At the PBEsol (partly with r²SCAN force constants) + T-matrix and Boltzmann transport level, a Pb atom occupying a C lattice site (Pb_C) in 3C-SiC (charge state +3, 3 unpaired electrons, free-carrier scattering neglected) (remark: the same calculation in r2SCAN missed its lab check on dopants that give free carriers; the defect's scattering is probably a little low; leaves out scattering by the defect's spin or reorientation; from a small supercell, whose images affect the defect strongly) shows a lattice thermal conductivity at 300 K for a defect concentration of 1 × 10¹⁷ cm⁻³ of 479 W m-1 K-1, a κ_lat(300 K) at a defect concentration of 1×10¹⁸ cm⁻³ of 460 W m-1 K-1, a lattice thermal conductivity (LTC) with 1 × 10^19 defects/cm^3 at T = 300 K of 354 W m-1 K-1 and a κph (T = 300 K, N_def = 1 × 10²⁰ cm⁻³) of 139 W m-1 K-1.